{"compound": "Ti3C2Sn MAX phase", "space_group": "P6_3/mmc", "method": "WC", "remark": "doubtful: it includes the strain energy of another functional's geometry", "formation energy [eV/atom]": -0.92}
{"compound": "PbGeAs2", "space_group": "R3m", "method": "rev-vdW-DF2", "formation energy [eV/atom]": 0.14}